Computed values

crystal; space group; theory; result
RbDyMgTe3; Cmcm; r2SCAN+rVV10; "electron mass (along a) 0.23 m_e; electron mass (along b) 1.1 m_e; electron mass (along c) 1.1 m_e"
Rb2NpO3; Cmc21; r2SCAN; electron mass (along c) 2.6 m_e
Ra2CdB6O12; R-3; r2SCAN; "electron mass (in the ab plane) 0.56 m_e; electron mass (along c) 0.40 m_e"
ScGa(BO3)2; R-3; r2SCAN; "electron mass (in the ab plane) 3.1 m_e; electron mass (along c) 7.7 m_e"
NaMgAsO4; Pnma; r2SCAN; "electron mass (along c) 0.43 m_e; electron mass (along a) 0.47 m_e; electron mass (along b) 0.47 m_e"
orthorhombic FeGaO3; Pna21; r2SCAN+U; "electron mass (along a) 5.4 m_e; electron mass (along c) 19 m_e; electron mass (along b) 31 m_e"
Ca5VN5; Pbcm; r2SCAN; "electron mass (along b) 0.58 m_e; electron mass (along c) 0.58 m_e; electron mass (along a) 1.4 m_e"
hexagonal yttrium phosphate; -; r2SCAN; "electron mass (in the ab plane) 0.85 m_e; electron mass (along c) 0.65 m_e"
BaSm2NiO5; Immm; r2SCAN+U; "electron mass (along c) 0.57 m_e; electron mass (along b) 0.91 m_e; electron mass (along a) 1.5 m_e"
Sr3CoTi2O9; P-3m1; r2SCAN+U; "electron mass (in the ab plane) 3.6 m_e; electron mass (along c) 4.0 m_e"
MgVP2O7; C2; r2SCAN+U; "electron mass (at 5° from [10−1]) 0.47 m_e; electron mass (along b) 0.64 m_e; electron mass (at 25° from the normal to the ab plane) 0.73 m_e"
Rb3Tm2BiS6; C2/m; r2SCAN+rVV10; "electron mass (at 17° from the normal to the ab plane) 0.57 m_e; electron mass (along b) 0.65 m_e; electron mass (at 17° from a) 0.77 m_e"
Y3ScC2S2; P3m1; r2SCAN; "electron mass (in the ab plane) 0.23 m_e; electron mass (along c) 0.70 m_e"
NaHgAlCl4; P21/m; r2SCAN+rVV10; "electron mass (at 13° from [10−1]) 0.45 m_e; electron mass (at 4° from [101]) 0.57 m_e; electron mass (along b) 1.1 m_e"
C3H2K2O5; P21/c; r2SCAN+rVV10; "electron mass (along b) 3.0 m_e; electron mass (at 17° from [10−1]) 4.5 m_e; electron mass (at 16° from [101]) 10 m_e"
CsV3O6(TeO3)2; P63; r2SCAN; "electron mass (in the ab plane) 29 m_e; electron mass (along c) 8.0 m_e"
Na2Pd3O4; Immm; r2SCAN; "electron mass (along b) 0.92 m_e; electron mass (along a) 3.3 m_e; electron mass (along c) 44 m_e"
Tl2P2S6; Immm; r2SCAN; "electron mass (along c) 0.76 m_e; electron mass (along a) 0.79 m_e; electron mass (along b) 4.5 m_e"
Ba2CaO2Cl2; I4/mmm; r2SCAN; "electron mass (in the ab plane) 0.47 m_e; electron mass (along c) 0.75 m_e"
K3GeTe3; C2/c; r2SCAN+rVV10; "electron mass (at 6° from [101]) 0.37 m_e; electron mass (at 22° from [10−1]) 0.62 m_e; electron mass (along b) 0.80 m_e"
SnNbF7; P21/m; r2SCAN+rVV10; "electron mass (at 4° from [10−1]) 3.7 m_e; electron mass (along b) 11 m_e; electron mass (at 22° from [101]) 19 m_e"
Ba3EuBr8; I4/mmm; r2SCAN+rVV10; "electron mass (in the ab plane) 0.63 m_e; electron mass (along c) 0.75 m_e"
C18H18Cl2O; P-1; r2SCAN+rVV10; "electron mass (at 9° from b) 1.6 m_e; electron mass (at 10° from [10−1]) 5.7 m_e; electron mass (at 23° from the normal to the bc plane) 12 m_e"
Tl2CeNdS4; P2/m; r2SCAN+rVV10; "electron mass (at 13° from [10−1]) 3.3 m_e; electron mass (along b) 4.5 m_e; electron mass (at 8° from [101]) 6.2 m_e"